Simulation summary

| Crystal | Symmetry | Theory | Electron effective mass along an axis tilted 6 degrees from [101] [mₑ] | Electron effective mass along b [mₑ] | Electron effective mass along an axis tilted 9 degrees from [10−1] [mₑ] |
|---|---|---|---|---|---|
| monoclinic Cd$_{2}$As$_{3}$I | C2/c | r2SCAN+rVV10 | 0.21 | 0.25 | 0.63 |